r²SCAN-D4/SMD//B3LYP-D4 predicts that the aqueous reaction of H2O2 with Ge(GeH3)3-GeH3 (a model cluster for germanium) that oxidizes the Ge–Ge bond (one-step oxidation, [etchant] = 1 M, 3 extra explicit H2O) (remark: this method missed its lab check; B3LYP-D4 and ωB97M-V disagree, so the saddle may be misplaced; ωB97M-V's barriers for Ge and SiGe are far above those from measured etch rates) has a Δ‡G at 25 °C (greatest increase from the reactants or any preceding local minimum) of 111.9 kJ mol⁻¹ and a log10 of the Eyring rate constant per bond (s⁻¹) at 25 °C and 1 M etchant of -6.8.

r²SCAN+rVV10 gives α-PbO2-structured TiO2 with 1 Sc_Ti and 1 Ta_Ti substitutions in 8 formula units (most stable of the configurations tested, unstressed, C2 space group) (remark: not checked against measurements; the α-PbO2-type cell's phonons weren't tested) a mean titanium–ligand distance of 1.938 Å, an ECoN(Ti) of 5.5, a mean tantalum–ligand distance of 1.980 Å, an ECoN(Ta) of 5.7, a mean scandium–ligand distance of 2.084 Å and an ECoN(Sc) of 5.9.

r²SCAN+rVV10 gives one triplet O2 molecule in amorphous SiBCN with 8% H (modelled as Si28B24N54C8H10) (at one cell's bottleneck, in a ring of 7 Si, 4 B and 11 N atoms, centred 1.86 Å from the nearest atom of the undisturbed glass, closest contact O to H 2.14 Å, at the transition state) (remark: the glass is a bond-switching model; the search can miss sites where the gas takes an electron or reacts; for the intact gas, which may also react with the glass) a molecular Bader charge of -0.09 e, a molecular spin population as a fraction of that of the isolated molecule of 0.96, a length of the intramolecular bond (r_intra) of 1.229 Å, a max. glass-atom displacement of 0.44 Å and a host strain energy of 0.22 eV.

r²SCAN+rVV10//rev-vdW-DF2 gives the reaction Al(N(CH3)2)2(CH3)* → Al(N(CH3)2)(CH3)* + N(CH3)2* on Al-terminated γ-TiAl(110) (remark: this method puts whole depositions too far uphill; the slab's lower magnetic state isn't used) a ΔE_rxn (species adsorbed separately) of 0.14 eV.

r²SCAN + transition-state theory predicts that an O vacancy in amorphous In-Zn oxide (In:Zn = 2:1) (168-atom sample no. 8) (remark: a learned potential made the glass; not checked against measurements; corrected for the glass's own relaxation) has an activation energy for defect diffusion (charge +2, 100–400 °C) of 1.78 eV and a log10 of the diffusion prefactor in cm²/s (charge +2, 100 to 400 °C) of 1.2.

PBEsol on r²SCAN geometries predicts that Rh substituting for Ni in amorphous Ni55W45 (average over sites) (remark: not checked against measurements; a learned potential made the glass; some hops end in hardly any well; sites were chosen for an easy hop of the host's atom) has a migration barrier into a neighboring Ni vacancy of 0.75 eV.

HSE06 gives polar orthorhombic (Pca21) ZrO2 with La on 3.12% of the cation sites and Ta on 3.12% of the cation sites (stress-free, one quasi-random Zr30LaTaO64 cell) (remark: not checked against measurements) a B_VRH of 199 GPa and a Hill-averaged shear modulus of 104 GPa.

ωB97M-V//ωB97X-D3(BJ) predicts that the gas-phase dissociation BCl2(OEt) → BCl2 + OEt (remark: not checked against measurements; a structure keeps a stray imaginary mode) has a dissociation energy at 0 K of 5.85 eV.

HSE06 on HSE06+D3(BJ) geometries gives a W atom (bonded to 5 Se at 2.49 to 2.53 Å and 2 W at 3.09 to 3.11 Å; 2.5 Å from the defect's centre; 3.1 Å into the monolayer WSe2 from the interface) at a Se vacancy (charge 0; 1.6 Å into the monolayer WSe2 from the interface) in a stack of single-layer WSe2 with an amorphous HfO2 overlayer (remark: one small model of the interface) a tungsten partial atomic charge (IAO scheme, ground state) of 0.28 e.

r²SCAN+rVV10 on rescaled rev-vdW-DF2 geometries gives Ni/Si-terminated NiSi(111) with one Ni atom 1.7 Å below the surface replaced by Cu (lattice parameters b < a < c) (remark: the same calculation in rev-vdW-DF2 missed its lab check on pure metals) a formation energy of substitutional Cu on the Ni site, referenced to solid Cu and ferromagnetic solid Ni of 1.14 eV and an energy of segregation from the corresponding site 4.0 Å deep to this site (negative if favorable) of -0.15 eV.

HSE06 predicts that a Hf atom (bonded to 6 O at 2.00 to 2.32 Å; 0.0 Å from the defect's centre; 2.0 Å into the amorphous HfO2 from the interface) at a regular Hf atom (as a self-trapping site) (charge -2; 2.0 Å into the amorphous HfO2 from the interface) in a stack of amorphous HfO2/amorphous SiO2 heterostructure (remark: one small model of the interface; includes a wider rearrangement of the stack) has a hafnium partial atomic charge (IAO scheme, ground state) of 1.25 e.

detailed balance with unit sticking on rev-vdW-DF2 predicts that adsorbed TaBr4 on Al-terminated Al3Ta(110) (remark: this method missed its lab check on binding energies) has a log10 of the rate constant for desorption in s⁻¹ at 200 °C of -17.1, a log10 of the rate constant for desorption in s⁻¹ at 300 °C of -10.9 and a log10 of the rate constant for desorption in s⁻¹ at 400 °C of -6.6.

binary-encounter-Bethe (BEB) theory on Hartree-Fock orbitals with an ωB97M-V threshold gives gaseous TaO(OH) (name: hydroxooxotantalum) (remark: not checked against measurements; Hartree-Fock's electronic state may differ from DFT's; spin-contaminated) a total EI cross section (50 eV) of 7.49 Å², a total EI cross section (70 eV) of 7.93 Å², a total EI cross section (100 eV) of 7.81 Å², a total EI cross section (200 eV) of 6.40 Å², a total EI cross section (500 eV) of 3.89 Å² and a total EI cross section (1000 eV) of 2.40 Å².

LDA predicts that a 5-layer stack of BN in Ab Ba Ab Ba Ab stacking (sites labeled bottom to top, uppercase for anions and lowercase for cations) (remark: not checked against measurements) has a vacuum-aligned VBM (upper-side vacuum) of -6.116 eV and a CBM vs. vacuum (top surface) of -2.035 eV.

r²SCAN predicts that the C–vacancy pair moving on the O sublattice in HfO2 (space group Pca2_1) (path: the lowest for long-range travel along one line, charge -2) (remark: a rival form or path lies close; not checked against measurements) has a lowest principal value of the elastic dipole difference, saddle point minus orientation-averaged ground state (positive = expansive) of -8.9 eV, an intermediate principal component of the activation elastic dipole, saddle point minus orientation-averaged ground state (positive if it expands the crystal) of 5.7 eV and a ΔP_max, largest principal elastic dipole of the transition state after subtracting the orientation-averaged ground-state dipole (positive for dilatation of the crystal) of 15.1 eV.

r²SCAN+rVV10//rev-vdW-DF2 gives the reaction Cu(hfac)* → Cu(CF3C(O)CC(CF3)O)* + H* on Al-terminated θ-CuAl2(001) (hfac: hexafluoroacetylacetonate) (remark: this method puts whole depositions too far uphill) a ΔE_rxn (species adsorbed separately) of 1.15 eV.

PBEsol predicts that BaTiO3 (space group P4mm) (tetragonal perovskite structure, in shear on (001) along [010], other stresses relaxed) (remark: the same calculation in r2SCAN missed its lab check; in r2SCAN the structure is unstable, or nearly so, even before it's strained; earlier instabilities weren't tested) has an ideal shear strength τ_max (first peak of true stress vs. strain) of 10.4 GPa.

ωB97M-V/SMD//B3LYP-D4 gives the aqueous reaction H2O2 + Si(OH)(GeH3)(SiH3)2 → H2O + Si(OH)(GeH3)(SiH3)(OSiH3) (undissociated molecules at 1 mol/L in pure water, no explicit solvent) (remark: checked against only a few measurements) a ΔG_rxn at 25 °C of -518.7 kJ mol⁻¹ and an electronic reaction energy of -534.0 kJ mol⁻¹.

harmonic transition-state theory on rev-vdW-DF2 gives WHCl4* → WCl4* + H* on W(110) (remark: this method missed its lab check on barriers) a log10 of the forward rate constant in s⁻¹ at 200 °C of 9.3, a log10 of the forward rate constant in s⁻¹ at 300 °C of 10.0, a log10 of the forward rate constant in s⁻¹ at 400 °C of 10.6 and a log₁₀(k_−1/s⁻¹), reverse step, per site with θ = 1 for each reacting adsorbate, T = 300 °C of 7.2.

HSE06 on r²SCAN geometries gives a Zn atom (bonded to 3 O; to 4 O without the defect; 2.43 Å from the defect) at an O vacancy (charge +2; the missing O was bonded to 4 Zn; nearest metals Zn at 2.4 Å, Zn at 2.5 Å, Zn at 2.5 Å, Zn at 2.6 Å and Zn at 2.8 Å) in amorphous In-Zn oxide (In:Zn = 1:3) (remark: such values missed their lab check; a learned potential made the glass) a ⁶⁷Zn quadrupole coupling constant (C_Q) of 58.9 MHz.

PBE0-D3(BJ)/SMD//B3LYP-D4 with no outer waters predicts that the aqueous conversion of [Zn(HCO3)(OH)(H2O)3] (trigonal bipyramidal, singlet, ligand bound by 1 O, protonated at O) to [Zn(HCO3)(OH)(H2O)2] (tetrahedral, singlet, ligand bound by 1 O, protonated at O) (balanced by liquid water; ligand, in any protonation state: carbonate) (remark: not checked against measurements) has a ΔG°(25 °C) of -6.0 kJ mol⁻¹.

transition-state theory on rev-vdW-DF2//r²SCAN+rVV10 gives the reaction CoCp(CO)2 → Co(CO)2* + C5H5* (CoCp(CO)2 = dicarbonyl(cyclopentadienyl)cobalt) on bare TiN(100) slab (10 Pa gas pressure, 1.16 nm² cell) (remark: this method missed its lab check on sticking probabilities; a higher saddle may lie on the way; a lower path may exist; the adsorbed molecule has a nearly broken bond; the saddle may be that of another motion) an Arrhenius activation energy for reaction from the adsorbed state (250 °C) of 1.23 eV, a log10 of the forward rate constant from the adsorbed state (s⁻¹) at 250 °C of 0.7 and a log₁₀ of the forward reaction rate per surface site (s⁻¹) at 250 °C, back reaction ignored of 0.7.

PBEsol on rescaled r²SCAN geometries predicts that a substrate-free layer, 0.67 nm thick, parallel to the (110) plane of Mo (space group Im-3m) (3-atomic-layer slab, ordered N adsorption on the top side at a coverage of 7.1 × 10¹⁴ atoms/cm²) (remark: this method missed its lab check on elements' work functions) has an electron work function W, mean of the top and bottom sides of 5.11 eV.

HSE06 predicts that W-site Ge (Ge_W) in WO3 (space group P2_1/c) (remark: this charge state isn't settled) has a shortest Ge–O bond length, q = -3 of 1.78 Å and an off-center displacement of Ge (charge state -3) of 0.09 Å.